Computed values

PBEsol at r2SCAN's lattice predicts that C on O's site next to interstitial H in HfO2 [Pca21] (charge -1, at a 4-fold site of O, C1 symmetry, local vibrational mode: the highest of 3, mainly a stretch of C-H) has an ω_harm of 2813 cm-1.

RPBE//rev-vdW-DF2 gives the reaction MoF* → Mo* + F* on Mo(110) precovered with 8.9 C per nm² (1.12 nm² cell) (remark: the surface itself rearranges; the layer rearranges into a lower form than its reference; the layer has a lower arrangement that the search missed; the barrier may be too high, as the path starts above the reactants' lowest state; the layer rearranges into a higher form than its reference, and a lower one may exist; may include a further rebuilding of the surface; the barrier may be too low, as DFT didn't follow the whole path) a reverse activation energy relative to the separately adsorbed products of 1.36 eV.

scalar-relativistic Hartree-Fock predicts that a single gas-phase pair of neutral B and Na atoms (lowest electronic state found, relative to the separate atoms) (remark: not checked against measurements) has a two-body interaction energy at 1.2 Å separation of 9.678 eV, a two-body interaction energy at 1.3 Å separation of 7.228 eV, a two-body interaction energy at 1.4 Å separation of 5.339 eV, a two-body interaction energy at 1.5 Å separation of 3.867 eV, a two-body interaction energy at 1.6 Å separation of 2.733 eV and a two-body interaction energy at 1.8 Å separation of 1.258 eV.

transition-state theory on r2SCAN+rVV10 predicts that the reaction O-SiMe2(NMe2)* + H2O2 → O-SiMe(NMe2)(OMe)* + H2O (oxidant's insertion; following O-H* + SiMe2(NMe2)2 → O-SiMe2(NMe2)* + HNMe2; the grafted Si is bonded to one O of the surface) on α-cristobalite SiO2(101) with 4.9 single silanols per nm² (1.63 nm² cell) (remark: not checked against measurements; a structure isn't fully relaxed) has a log₁₀ of the first-order rate constant for reaction from the adsorbed state, in s⁻¹, at 300 °C of -3.2 and a log₁₀ of the first-order rate constant for reaction from the adsorbed state, in s⁻¹, at 400 °C of -0.8.